First-principles data

tetragonal PbSc (space group P4/mmm, no. 123) / DFT (r2SCAN) / calculated density 8.58 g/cc / formation energy with respect to competing phases 97 meV/atom / cohesion energy 3.85 eV per atom / D(EF) 0.48 per eV per atom